Simulation summary

## wurtzite ZnS (space group P63mc), starting prototype: wurtzite
r²SCAN results
total-energy difference E − E_P63mc: 2.01 meV/atom

## AgI-IV
r²SCAN results
remark: doubtful: it includes the strain energy of another functional's geometry
total-energy difference E − E_P63mc: 9.75 meV/atom

## rock-salt GaN
PBEsol+D3(BJ) results
remark: doubtful: it includes the strain energy of another functional's geometry
total-energy difference E − E_P63mc: 36.71 meV/atom

## zinc-blende WN
SCAN results
remark: doubtful: it includes the strain energy of another functional's geometry
total-energy difference E − E_P63mc: 477.3 meV/atom

## Zn2SSe (space group P-4m2)
Stillinger-Weber (force field) results
total-energy difference E − E_P63mc: -1.91 meV/atom

## SnS2 (space group I-42d)
PBE+D3(BJ) results
total-energy difference E − E_P63mc: 113.2 meV/atom

## β-SiC
GFN1-xTB (tight binding) results
total-energy difference E − E_P63mc: -21.27 meV/atom

## MgS (space group R3m)
PBEsol results
total-energy difference E − E_P63mc: -1.36 meV/atom